DFT results

formula & space group & functional & strongest infrared line [cm-1] & strongest infrared line's intensity [km/mol] & total infrared intensity [km/mol] & highest polar longitudinal frequency [cm-1] \\
\hline
Al5P3Se3 & Pmm2 & r2SCAN meta-GGA & 433 & 1088 & 4782 & 486 \\
SnGe2O6 & C2/c & r2SCAN meta-GGA & 666 & 1071 & 5998 & 1005 \\
O₉P₂Sn₄ & #14 & r2SCAN meta-GGA & 943 & 1262 & 13780 & 1132 \\
CoF₄Rb₂ & #139 & r²SCAN+U and HSE06 & 224 & 335 & 1226 & 448 \\
F₆InTa & #225 & r2SCAN meta-GGA & 540 & 2547 & 2861 & 631 \\
K₂Te & #225 & r²SCAN+rVV10 and r²SCAN & 112 & 215 & 215 & 144 \\
DyO₄Ta & #15 & r2SCAN meta-GGA & 550 & 1278 & 5820 & 834 \\
monoclinic LaO₄Ta & - & r2SCAN meta-GGA & 297 & 960 & 8709 & 839 \\
CuNSr & #62 & r2SCAN meta-GGA & 719 & 414 & 1999 & 769 \\
cubic antiperovskite BiNSr₃ & - & r²SCAN+rVV10 and r²SCAN & 242 & 4400 & 4849 & 345 \\
F₆GeNi & #148 & r²SCAN+U and HSE06 & 601 & 744 & 2031 & 699 \\
ZnAlON & Pca21 & r2SCAN meta-GGA & 829 & 410 & 2906 & 936 \\
CaFe2Si4O12 & C2 & r²SCAN+U and HSE06 & 884 & 2446 & 17089 & 1164 \\
O₁₂P₂SeZr₂ & #9 & r2SCAN meta-GGA & 994 & 1961 & 20366 & 1202 \\
CuDy₂RbSe₄ & #63 & r²SCAN+rVV10 and r²SCAN & 124 & 373 & 1630 & 217 \\
Te₂TlY & #166 & r²SCAN+rVV10 and r²SCAN & 130 & 646 & 935 & 195 \\
LaP₃Zn₃ & #176 & r2SCAN meta-GGA & 321 & 1384 & 3788 & 379 \\
In₂MgSe₂Te₂ & #5 & r²SCAN+rVV10 and r²SCAN & 268 & 271 & 1370 & 287 \\
PuH₂CP₂O₆ & #12 & r²SCAN and HSE06 & 1067 & 2479 & 8877 & 3083 \\
MgSeO3·2H2O & P21/c & r2SCAN meta-GGA & 3389 & 1483 & 9233 & 3620 \\
Sr4SnO6 & R-3c & r2SCAN meta-GGA & 326 & 1353 & 6822 & 561 \\
FeO₃S & #148 & r²SCAN+U and HSE06 & 839 & 1462 & 3312 & 994 \\
Ba2Gd(CO3)2F3 & Pbcn & r²SCAN and HSE06 & 1511 & 2278 & 8159 & 1587 \\
MnPO₃F·2H₂O & #2 & r²SCAN+U+rVV10 and HSE06 & 3338 & 1431 & 8397 & 3672 \\